First-principles data

We ran transition-state theory on rev-vdW-DF2//r2SCAN+rVV10 on the reaction N-H* + Ru(EtCp)2 → N-Ru(EtCp)* + EtCpH (Ru(EtCp)2 = bis(ethylcyclopentadienyl)ruthenium) at a full inhibitor layer of 1,2-ethanedithiol (bound by ethanedithiol + NH2* → C2H5S2* + NH3; 3.4 per nm²) on amorphous Si3N4 with 4.3 NH2 and 4.3 NH per nm² (1.16 nm² cell, gas at 10 Pa) (remark: not checked against measurements; an unconfirmed saddle; crowded by its periodic images; its edge-sharing tetrahedra may be unusually reactive; one patch of a glass that a learned potential made; the reference layer relaxed to a lower form; the slab has a lower form; with estimated vibrations) and found that its log10 of the first-order rate constant for reaction of the adsorbed species, in s⁻¹, at 250 °C is -17.8.
When the reaction [C4H9S]* + Ru(acac)3 → acac* + [C4H9S]Ru(acac)2 (Ru(acac)3 = tris(acetylacetonato)ruthenium) at a full inhibitor layer of butanethiol (bound by BuSH → C4H9S* + ½ H2; 5.7 per nm²) on bare Ru(0001) (1.57 nm² cell, gas at 10 Pa) is calculated with transition-state theory on rev-vdW-DF2//r2SCAN+rVV10 (remark: not checked against measurements; a surface atom is drawn up, over an unknown barrier; an inhibitor lifts off the surface, over an unknown barrier; from a constrained structure, not a true saddle; includes a rearrangement of the surface; its electronic state is in doubt; the top may be a constrained point on the way into the layer; with estimated vibrations), the log10 of the first-order rate constant for reaction of the adsorbed species, in s⁻¹, at 250 °C is -61.7.